Calculated properties

At the LAK on r²SCAN geometries level, an O atom (bonded to 4 In; 2.36 Å from the defect) at an O vacancy (charge 0; the missing O was bonded to 3 In; nearest metals In at 1.7 Å, In at 2.0 Å, In at 2.2 Å, In at 3.2 Å and In at 3.3 Å) in amorphous In-Ga-O with In:Ga = 2:1 (remark: such values missed their lab check; a learned potential made the glass) shows a ¹⁷O quadrupolar coupling constant C_Q of -1.49 MHz.
At the r²SCAN + T-matrix and Boltzmann transport level, an As interstitial defect in wurtzite zinc oxide (net charge +3 per defect, number density 1 x 10^20/cm^3, scattering by free charge carriers excluded) (remark: this method missed its lab check on dopants that give free carriers; the defect's scattering is probably a little low; the longest shear waves are probably too slow; its structure depends on the supercell's size) shows an avg. phonon-defect scattering rate (ΔIFC only, f = 0.5 THz) of 0.17 ns⁻¹ and an avg. phonon-defect scattering rate (ΔIFC only, f = 1 THz) of 4.3 ns⁻¹.
According to LAK on r²SCAN geometries, an O atom (bonded to 1 In, 1 Ga and 1 Zn; to 2 In, 1 Ga and 1 Zn without the defect; 2.59 Å from the defect) at an O vacancy (charge +2; the missing O was bonded to 4 In; nearest metals In at 2.3 Å, In at 2.5 Å, In at 2.6 Å, Zn at 3.2 Å and In at 3.4 Å) in amorphous In-Ga-Zn-O (In:Ga:Zn = 4:2:3) (remark: such values missed their lab check; a learned potential made the glass; the sign means little, as η is near 1) has a ¹⁷O quadrupolar coupling constant C_Q of 3.76 MHz.
According to r²SCAN+rVV10, tetragonal (P42/nmc) Hf0.5Zr0.5O2 with Tb on 18.8% of the cation sites and compensating vacancies on 4.69% of the O sites (stress-free, one quasi-random Hf13Zr13Tb6O61 cell) (remark: the tetragonal cell is distorted, and is tetragonal only on average; nearer to cubic than to tetragonal) has an effective coordination number of terbium of 7.3, a mean bond length of terbium atoms of 2.343 angstrom, an effective coordination number of hafnium of 6.8, a mean bond length of hafnium atoms of 2.136 angstrom, an effective coordination number of zirconium of 6.8 and a mean bond length of zirconium atoms of 2.157 angstrom.
According to r²SCAN, Nb on Si's site at the Si core of the 30° Shockley partial in SiC [F-43m] (Burgers vector 1/6⟨112⟩, line along ⟨110⟩, glide plane (111), core structure: glide set, with its core atoms paired along the line, one defect per 12.3 Å of line) (remark: this method missed its lab check in Si) has a defect–dislocation interaction energy, attraction counted as positive, Fermi energy 0.49 eV above the valence band edge of 0.73 eV and a defect–dislocation interaction energy, attraction counted as positive, Fermi energy 1.72 eV above the valence band edge of 0.98 eV.
At the ωB97M-V/SMD//B3LYP-D4 level, the second transition state in the aqueous cleavage of the Nb-N bond of NbO(OH)2-NHNbO(OH)2 (a cluster model of the oxidised surface of a nitride of Nb) by H3PO4 (3 further explicit waters, etchant at 1 mol/L, a path on which the metal first binds the new group; at this point: H transfer) shows a Nb-N WBO (bond to leaving group) of 0.41.
At the GGA-PBEsol level, amorphous Ta72Ti18N10 (melt-quenched) (remark: a learned potential made the glass) shows a dens. of 14.1 g/cm^3.
At the r²SCAN level, interstitial H near the interface of HfO2/SiO2 on Si(001) (2.8 Å into the amorphous SiO2 from interface 3, the second interface of SiO2 with HfO2, bonded to 1 O at charge +1, bonded to 1 Hf at charge -1, Fermi level at the VBM of Si, against H2 molecules) (remark: one site in one model; not checked against measurements) shows a formation energy, charge state +1 of 0.24 eV and a formation energy, charge state -1 of 0.99 eV.
At the ωB97X-D3(BJ) level, the reactant complex of the gas-phase protolysis Al(CH3)2F + HF → Al(CH3)F2 + CH4 (singlet) shows a r(H–C) for the bond made in the reaction of 3.43 angstrom and a MBO of the H–C bond that forms in the reaction of 0.00.
According to LAK on r²SCAN geometries, an O atom (bonded to 4 Zn; 3.32 Å from the defect) at an O vacancy holding one H (charge -1; as H on metal; the missing O was bonded to 3 In and 1 Zn; nearest metals Zn at 1.8 Å, In at 1.9 Å, Zn at 2.0 Å, In at 2.8 Å and In at 3.7 Å) in amorphous In-Zn-O with In:Zn = 1:3 (remark: such values missed their lab check; a learned potential made the glass; it may ionize in a larger cell; metals trap two of the electrons, and in HSE06 such forms are almost never as stable as charge +1; includes a lasting rearrangement of the glass) has a ¹⁷O quadrupolar coupling constant C_Q of 1.77 MHz.
At the HSE06 on r²SCAN geometries level, an In atom (bonded to 6 O at 2.09 to 2.30 Å) in amorphous In-Ga-Zn-O (In:Ga:Zn = 4:1:1) (sample 5, generated by quenching, no defect introduced) (remark: such values missed their lab check, which had only other elements; a learned potential made the glass; the sign means little, as η is near 1) shows a C_Q(¹¹⁵In) of 172 MHz.
At the LAK on r²SCAN geometries level, InGaZnO4 (R3m) with Y on 6.25% of the Zn sites (7.7×10²⁰ cm⁻³) (crystal with Ga and Zn in separate layers, periodic array of neutral dopants, at the undoped r2SCAN lattice, no spin-orbit coupling) (remark: the same calculation in HSE06 missed its lab check) shows a shift of the absorption onset to higher energy on filling the rigid bands of the undoped host with as many electrons of 0.979 eV, an electron effective mass from the plasma frequency (undoped host, rigid bands, same n) of 0.394 mₑ and a bare plasma frequency ωp of the pristine host under rigid-band n-type doping to the same carrier density of 1.64 eV.
At the r²SCAN+rVV10 level, a shorted VN/BaTiO3/VN ferroelectric capacitor (tetragonal P4mm film, all layers (001)-oriented) (16 cation planes thick, ending in TiO2 below and BaO above, rock-salt VN strained to fit the film, abrupt single-domain model, polarized toward the top interface, at the interface that the polarization points away from) (remark: not checked against measurements) shows a number of contacts per unit area between film O and electrode V atoms of 12.7 per nm², a minimum O(film)–V(electrode) interatomic distance d_min of 2.00 angstrom, an interatomic distance averaged over O(film)···V(electrode) contacts of 2.00 angstrom, a number of contacts per unit area between film Ti and electrode N atoms of 6.4 per nm², a shortest contact distance between film Ti and electrode N atoms of 2.12 angstrom and an interatomic distance averaged over Ti(film)···N(electrode) contacts of 2.12 angstrom.
According to r²SCAN, a Ga atom (bonded to 5 O at 1.88 to 2.10 Å) (the higher in coupling of 2 such) in amorphous In-Ga-Zn-O (In:Ga:Zn = 2:1:1) (sample 8, generated by quenching, no defect introduced) (remark: such values missed their lab check; a learned potential made the glass) has a nuclear quadrupole coupling constant C_Q of ⁷¹Ga of -16.5 MHz and a η (EFG) of 0.75.
At the LAK on r²SCAN geometries level, an O atom (bonded to 2 In and 2 Zn; to 2 In and 1 Zn without the defect; 2.86 Å from the defect) at an O vacancy (charge 0; the missing O was bonded to 1 Ga and 2 Zn; nearest metals Zn at 1.5 Å, Ga at 1.7 Å, Zn at 1.9 Å, Ga at 3.2 Å and In at 3.6 Å) in amorphous In-Ga-Zn-O (In:Ga:Zn = 1:4:1) (remark: such values missed their lab check; a learned potential made the glass; includes a lasting rearrangement of the glass) shows a ¹⁷O quadrupolar coupling constant C_Q of -3.15 MHz.
According to LAK on r²SCAN geometries, an O atom (bonded to 3 In and 1 Ga; 3.54 Å from the defect) at an O vacancy (charge +2; the missing O was bonded to 1 In and 2 Ga; nearest metals Ga at 1.8 Å, Ga at 2.3 Å, In at 2.5 Å, In at 3.1 Å and In at 3.4 Å) in amorphous In-Ga oxide (In:Ga = 1:1) (remark: such values missed their lab check; a learned potential made the glass) has a ¹⁷O quadrupolar coupling constant C_Q of 2.65 MHz.
According to DD-RSH-CAM, Co on Hf's site in HfO2 [P42/nmc] (remark: less sure for a partly filled d or f shell; a charge may not be stable; this method missed its lab check) has a (3-/4-) thermodynamic transition level above the valence band edge of 7.23 eV and a (3-/4-) thermodynamic transition level below the conduction band edge of 0.12 eV.
At the r²SCAN level, InP (indium phosphide) [P63mc, #186] (wurtzite phase, under pure shear stress on the (0001) plane in the [1-100] direction) shows a modulus of rigidity at low strain of 28.3 GPa.
According to LAK on r²SCAN geometries, a Zn atom (bonded to 4 O; to 5 O without the defect; 2.50 Å from the defect) at an O vacancy (charge +2; the missing O was bonded to 2 In and 2 Zn; nearest metals Zn at 2.2 Å, In at 2.3 Å, In at 2.5 Å, Zn at 2.5 Å and In at 3.4 Å) in amorphous In-Ga-Zn-O (In:Ga:Zn = 10:1:1) (remark: such values missed their lab check; a learned potential made the glass) has a C_Q(⁶⁷Zn) of 51.2 MHz.
According to rev-vdW-DF2, the band of the umbrella of CH3 bonded to three Rh (one mode per cell) at the reacting site after the step InMe3 → InMe2* + Me* on pristine Rh(111) (1.0 nm² per periodic cell) (remark: not checked against measurements; the product may have lower forms) has an IR intensity per cell with the field normal to the surface of 6.2 km/mol.
According to transition-state theory on CCSD(T)//PBE0-D3(BJ), the gas-phase reaction Lu(OMe)3 → LuH(OMe)2 + HCHO (remark: not checked against measurements; the saddle lies below the separated products) has a log10 k_uni (s⁻¹) in the high-pressure limit at 200 °C of -9.1, a log10 k_uni (s⁻¹) in the high-pressure limit at 300 °C of -4.2 and a log10 k_uni (s⁻¹) in the high-pressure limit at 400 °C of -0.8.
At the HSE level, Sr at the Mo position in 2H-molybdenum diselenide shows a nearest-neighbor Sr-Se distance (charge state 0) of 2.76 angstrom, a displacement of Sr from the lattice site in charge state 0 of 0.19 angstrom, a nearest-neighbor Sr-Se distance (charge state -1) of 2.79 angstrom, a displacement of Sr from the lattice site in charge state -1 of 0.02 angstrom, a nearest-neighbor Sr-Se distance (charge state -2) of 2.78 angstrom and a displacement of Sr from the lattice site in charge state -2 of 0.03 angstrom.
According to r²SCAN on HSE06 geometries, S on N's site next to Zr on Al's site in wurtzite AlN [P63mc] (charge +1, spin 1/2, about Cs symmetry, nucleus: Al with 4 N at 1.86 to 1.96 Å, 2.84 Å from the atom with the most spin) (remark: the isotropic part lacks core polarization) has an a_iso(²⁷Al) of 18.7 MHz and a b(²⁷Al) = (A∥ − A_iso)/2 of 0.52 MHz.
According to RPBE on r²SCAN geometries, In migration by the vacancy mechanism in TiB2 [P6/mmm] (on Ti's site, paired with a vacancy of Ti) (remark: not checked against measurements; activation energies built on it missed their lab check) has an Em in the (001) plane of 5.42 eV, an upper bound on the 3D migration barrier of 8.35 eV and a maximum saddle-point energy of the dopant-moving jumps, with the lowest dopant–vacancy pair as zero of 1.19 eV.